Simulation summary

Pd5Cu4 (I4/mmm) by EAM (force field) => volume 13.6 Å³ per atom